{"formula": "NbWCoCu", "sg": "Pmm2", "xc": "LDA", "DOS within ~0.2 eV of EF [states/eV per atom]": 0.708, "average vF [10⁵ m/s]": 3.564}
{"formula": "CoPtNiSi3", "sg": "Pmm2, #25", "case": "-3.6% [100] uniaxial strain", "xc": "r2SCAN+rVV10", "DOS within ~0.2 eV of EF [states/eV per atom]": 0.517, "strain energy per atom [meV per atom]": 1.626, "uniaxial tensile stress (negative in compression) [GPa]": -0.468}
{"formula": "ScTaMoIr", "sg": "F-43m, #216", "xc": "HSE06", "DOS within ~0.2 eV of EF [states/eV per atom]": 0.881, "average vF [10⁵ m/s]": 3.651, "Voigt–Reuss–Hill shear modulus [GPa]": 93.35, "VRH-averaged elastic modulus E [GPa]": 244.7, "elastic stiffness constant C11 [GPa]": 380.9, "elastic stiffness constant C12 [GPa]": 133.0}
{"formula": "SnReSe4", "sg": "C2/m, #12", "xc": "r2SCAN+rVV10", "DOS within ~0.2 eV of EF [states/eV per atom]": 0.418, "spin polarization ratio near the Fermi energy [%]": 35.48, "largest on-site spin moment [μB]": 1.862}
{"formula": "BaFeGeO6", "sg": "P312, #149", "case": "same cell size and shape as BaRuGeO6", "xc": "rSCAN", "DOS within ~0.2 eV of EF [states/eV per atom]": 0.700, "spin polarization ratio near the Fermi energy [%]": 83.49, "largest on-site spin moment [μB]": 2.513}
{"formula": "Sr2HfZrSb4", "sg": "P2/m, #10", "case": "same cell size and shape as Ca2HfZrSb4", "xc": "PBEsol", "DOS within ~0.2 eV of EF [states/eV per atom]": 0.207}
{"formula": "Ag2Cu5", "sg": "I4/mmm, #139", "xc": "r2SCAN+rVV10", "DOS within ~0.2 eV of EF [states/eV per atom]": 0.282}
{"formula": "L12 TiAl3", "sg": "Pm-3m", "xc": "PBEsol", "DOS within ~0.2 eV of EF [states/eV per atom]": 0.592, "average vF [10⁵ m/s]": 5.206}
{"formula": "ZrNiSi3", "sg": "Cmmm, #65", "case": "under 6 GPa", "xc": "r2SCAN", "DOS within ~0.2 eV of EF [states/eV per atom]": 0.195}
{"formula": "FeB-type titanium monosilicide", "sg": "Pnma, #62", "case": "under +1.2% shear between [001] and [100]", "xc": "SCAN", "DOS within ~0.2 eV of EF [states/eV per atom]": 0.278}
{"formula": "InGaAsSb", "sg": "P4/mmm, #123", "case": "under 1.5 GPa", "xc": "r2SCAN+rVV10", "DOS within ~0.2 eV of EF [states/eV per atom]": 0.520, "average vF [10⁵ m/s]": 8.442}
{"formula": "Pt3Mn4Cu", "sg": "I4/mmm, #139", "case": "under 15 GPa", "xc": "PBEsol", "DOS within ~0.2 eV of EF [states/eV per atom]": 1.098, "spin polarization ratio near the Fermi energy [%]": 27.98, "largest on-site spin moment [μB]": 2.162}
{"formula": "NiIrGe2", "sg": "P2_1/m, #11", "xc": "r2SCAN", "DOS within ~0.2 eV of EF [states/eV per atom]": 0.331}
{"formula": "Sn2Ge3Se2Te3", "sg": "R-3m, #166", "xc": "r2SCAN", "DOS within ~0.2 eV of EF [states/eV per atom]": 0.040}
{"formula": "TaNbW2C3", "sg": "R3m, #160", "xc": "PBEsol", "DOS within ~0.2 eV of EF [states/eV per atom]": 0.428}
{"formula": "MgPt2Al", "sg": "P4/mmm", "case": "+1% uniaxial strain along [001], other dimensions held", "xc": "LAK", "DOS within ~0.2 eV of EF [states/eV per atom]": 0.258, "average vF [10⁵ m/s]": 8.082}